First-principles data

| Compound | Symmetry | System | Theory | Remark | Result |
|---|---|---|---|---|---|
| InGaZnO₄ (amorphous, low density, 4.75 g/cm³) | - | O atom (bonded to 1 In, 1 Ga and 1 Zn; 2.70 Å from the defect) at an O vacancy holding two H (charge +2; as one H on metal and a hydroxyl; the missing O was bonded to 2 In and 1 Zn; nearest metals In at 2.0 Å, Zn at 2.5 Å, Zn at 2.8 Å, Zn at 3.7 Å and Ga at 4.0 Å) | r2SCAN | not checked against measurements; a learned potential made the glass; includes a lasting rearrangement of the glass; without the cell's charged background, about 0.2 eV higher per unit of positive charge; with the core hole its sign may differ | initial-state O 1s binding-energy shift (relative to its element's mean in the defect-free film) 0.24 eV; initial-state O 1s binding-energy shift (relative to the same atom without the defect) 0.53 eV |
| amorphous SiO₂ with 4.1 OH groups/nm² | - | C atom (in C11H24N3Zr; bonded to H, 2 C and Zr; one of 5 alike) of reacted ZrCp(NMe2)3 (turned into C11H24N3Zr (with H from the slab, on O)), coverage 0.69 × 10¹⁴ cm⁻² | HSE06 ΔSCF on r2SCAN+rVV10 geometries | not checked against measurements; one small patch, and a learned potential made the glass; the surface is metastable, as it has a lower form; other products may be lower | core-level C 1s binding-energy shift (relative to C bonded to H, 2 C and Zr in gaseous ZrCp(NMe2)3) -0.09 eV |
| isolated slab with 5 metal-atom layers built from bulk ferroelectric Pca21 HfO₂ in the (111) orientation | - | clean slab at -3% equibiaxial strain, polar axis along [001], surfaces named for the initial (as-cut) polarization direction | r2SCAN+rVV10 | not checked against measurements; the film left that phase as it relaxed, and what it became depends on the search | mean cation Bader charge in cation layer 1 (counted from the polarization's positive face) 2.67 e; mean cation Bader charge in cation layer 2 (counted from the polarization's positive face) 2.68 e; mean cation Bader charge in cation layer 3 (counted from the polarization's positive face) 2.68 e; mean cation Bader charge in cation layer 4 (counted from the polarization's positive face) 2.68 e; mean cation Bader charge in cation layer 5 (counted from the polarization's positive face) 2.67 e |
| bare Mo(110) surface | - | surface Mo atom (bonded to 10 Mo, and to N of the adsorbate; 0.1 Å above the adsorbate-free surface's top heavy atom; one of 2 alike) beside intact adsorbed NH2, coverage 0.89 × 10¹⁴ cm⁻² | RPBE ΔSCF on r2SCAN+rVV10 geometries | - | core-level Mo 3d5/2 binding energy (from the Fermi level, calibrated to one measured line) 227.80 eV; core-level Mo 3d5/2 binding-energy shift (relative to the substrate's own line) -0.10 eV |
| (110) surface of silicon with every outermost atom terminated by a single hydrogen atom | - | etch step (*Si)(*SiH)2Si(OH) + H2O(g) + H2O(g) → (*SiH)2Si(OH)2 + *SiH + H2O(g) (H2O breaking the Si-Si back bond, with a second H2O as the proton's relay), cell area 1.25 nm² | HSE06-D3(BJ)//r2SCAN+rVV10 | not checked against measurements | co-adsorption energy of both molecules before reaction (negative if bound) -0.77 eV; reaction energy (from the separated reactants to the separated products) -0.33 eV; reaction energy (from the separated reactants to the adsorbed products, before desorption) -0.76 eV; desorption energy of the gaseous product 0.43 eV |
| the reaction Ru(acac)2(CO)2(g) → Ru(s) + 5/2 C2H4(g) + 6 CO(g) + CH4(g) | - | acac: acetylacetonate | r2SCAN+rVV10//rev-vdW-DF2 | this method missed its lab check, putting depositions too far uphill | electronic reaction energy 8.76 eV; reaction free energy with each gas at 1 bar (200 °C) 1.76 eV; reaction free energy with each gas at 1 bar (300 °C) 0.45 eV; reaction free energy with each gas at 1 bar (400 °C) -0.85 eV |
| α-phase Al₂O₃(0001) surface after hydroxylation, with an areal density of bridging OH of 15.3 nm⁻² | - | reaction O-H* + O-AlCl2* → (O)2AlCl* + HCl (later ligand exchange; following O-H* + AlCl3 → O-AlCl2* + HCl; the grafted Al is bonded to one O and two OH of the surface), 1.37 nm² supercell | ωB97M-V//r2SCAN+rVV10 | r2SCAN+rVV10 missed its lab check on barriers; the saddle covers only part of the step | activation barrier 0.62 eV; reverse barrier (from the adsorbed products) 0.20 eV; overall barrier (largest rise from any state to a later one, desorption included) 0.83 eV |
| an α-In2Se3-type monolayer of Ga2S3 | - | relaxed from a polar start, fourfold metal below and sixfold above | r2SCAN+rVV10 | not checked against measurements | thickness between its outer atomic planes 5.91 Å; height of the middle anion above the metals' mean 0.323 Å; out-of-plane 2D polarization (positive upward) -14.13 pC/m; electrostatic potential step (vacuum above minus below) -1.596 V |
| N_O in amorphous In-Ga-Zn-O (In:Ga:Zn = 1:1:4) | - | former O site (4 × Zn, originally 1.94, 1.99, 2.01, 2.02 Å), EF at CB edge, vs. 1/2 N₂ and 1/2 O₂ | HISS | a learned potential made the glass; not checked against measurements, and a related check on crystals missed; one site in one model; may include the glass's own relaxation | formation energy (charge -1) 3.65 eV |
| Ca adatom on Al₂Ca(111) (C15 structure, Ca termination) | - | most stable rearrangement of the surface atoms found with 1×1 periodicity | RPBE | not checked against measurements; this form of the face wouldn't be stable in equilibrium | effective formation energy (against the bulk, stoichiometric crystal at 300 °C) 1.09 eV |
| cubic AuAl₂ | Fm3̄m, No. 225 | H in an interstitial position, ground-state site, H source gas: H₂ | r2SCAN+rVV10 on rescaled r2SCAN geometries | not checked against measurements | solution energy (without zero-point energy) 1.00 eV; solution energy (with zero-point energy from r2SCAN) 1.05 eV |
| Ru2Al3 | I4/mmm | interstitial F, under 1 bar of F2, if no compound forms | r2SCAN+rVV10 on rescaled r2SCAN geometries | not checked against measurements; beyond the dilute limit, so only a formal value | log10 of the solubility in F atoms per host atom (100 °C) 0.8; log10 of the solubility in F atoms per host atom (400 °C) -1.1 |